DFT results

FeZn (space group I4/mmm) by DFT-r2SCAN → nearest-neighbour Fe–Fe distance 2.47 Å, NN Fe–Zn separation 2.50 Å, nearest-neighbour Zn–Zn distance 2.59 Å
Nb4As3 (space group Cmcm) by DFT-r2SCAN → NN Nb–As separation 2.54 Å
NaTlTiCl6 (space group P312) by r2SCAN+rVV10 → NN Ti–Cl separation 2.35 Å, NN Na–Cl separation 2.74 Å, NN Tl–Cl separation 3.12 Å
SrCaSnN (space group Cmcm) by DFT-r2SCAN → NN Ca–N separation 2.44 Å, NN Sr–N separation 2.54 Å, nearest-neighbour Sn–Sn distance 2.99 Å
NpFe4P12 (space group Im-3) by DFT-r2SCAN → NN Fe–P separation 2.22 Å, NN Np–P separation 2.95 Å
YCu2Al3 (space group P6/mmm) by DFT-r2SCAN → NN Cu–Al separation 2.53 Å, NN Y–Cu separation 3.07 Å
Pd2IrSe2 (space group Ibam) by DFT-r2SCAN → NN Ir–Se separation 2.46 Å, NN Pd–Se separation 2.46 Å
SrMg3Al (space group P21/m) by DFT-r2SCAN → NN Mg–Al separation 2.83 Å, NN Sr–Al separation 3.36 Å